Simulation summary

Task: estimate the SevenNet-0 (machine-learned potential) result for the (0 1 0) facet of RbAgHgSe<sub>2</sub> [C2/m] (6.6 Å film).
Answer: specific surface energy 0.1 J/m2

Task: estimate the MACE-MPA-0 (machine-learned potential) result for the (1 1 0) facet of Hf<sub>5</sub>Pd<sub>3</sub> [P4/mmm] (9.1 Å film).
Answer: specific surface energy 1.5 J/m2

Task: estimate the PET-OMat-S (machine-learned potential) result for the (0 0 1) facet of NaVF<sub>4</sub> [P2<sub>1</sub>/c] (11.0 Å film).
Answer: specific surface energy 0.5 J/m2

Q: What does AM05 give for the (1 0 0) facet of Y<sub>2</sub>Pt<sub>2</sub>Bi [P4/mbm] (3.9 Å film) (remark: doubtful: it includes the strain energy of another functional's geometry)?
A: The specific surface energy is 1.4 J/m2.

Q: What does r2SCAN give for Cu2AuMg(1 0 0) [I4/mmm, no. 139] (film 5.8 angstroms in thickness)?
A: The specific surface energy is 1.3 J/m2.

Task: estimate the r2SCAN result for the (10-10) facet of Bi<sub>2</sub>SbTe [R-3m] (5.3 Å film) (remark: doubtful: it includes the strain energy of another functional's geometry).
Answer: specific surface energy 0.2 J/m2

Q: What does HISS give for the (1 0 0) facet of Sc<sub>2</sub>Co<sub>2</sub>Si [Immm] (3.8 Å film) (remark: doubtful: it includes the strain energy of another functional's geometry)?
A: The specific surface energy is 1.8 J/m2.

Q: What does HSE06 give for the (0 1 0) facet of IrPTe [Pmn2<sub>1</sub>] (9.8 Å film) (remark: doubtful: it includes the strain energy of another functional's geometry)?
A: The specific surface energy is 1.4 J/m2.

Q: What does HSE06 give for the (0 0 1) facet of KLiO [Cmce] (12.8 Å film)?
A: The specific surface energy is 0.8 J/m2.

Task: estimate the r2SCAN result for the (10-10) facet of Mg<sub>2</sub>Ag<sub>3</sub>In [P-3m1] (16.2 Å film).
Answer: specific surface energy 0.9 J/m2

Task: estimate the PET-OMat-S (machine-learned potential) result for the (1 1 0) facet of Pt<sub>4</sub>AuCu [P4/mmm] (7.8 Å film).
Answer: specific surface energy 1.7 J/m2

Q: What does TPSS give for the (0 0 1) facet of Ru<sub>2</sub>GeSi [P2<sub>1</sub>] (14.3 Å film) (remark: doubtful: it includes the strain energy of another functional's geometry)?
A: The specific surface energy is 2.4 J/m2.

Task: estimate the SevenNet-0 (machine-learned potential) result for the (1 0 0) facet of ScPd<sub>2</sub>In<sub>7</sub> [I4/mmm] (9.0 Å film).
Answer: specific surface energy 0.5 J/m2

Task: estimate the r2SCAN result for the (1 0 1) facet of MnFe<sub>4</sub>Ni<sub>5</sub> [P4/m] (8.9 Å film).
Answer: specific surface energy 2.6 J/m2

Task: estimate the HSEsol result for the (100) surface of Pd2Ni [I4/mmm] (4.1 Å film) (remark: doubtful: it includes the strain energy of another functional's geometry).
Answer: specific surface energy 1.8 J/m2

Q: What does PBEsol give for the (110) surface of RbKNaSb [F-43m] (14.4 Å film)?
A: The specific surface energy is 0.3 J/m2.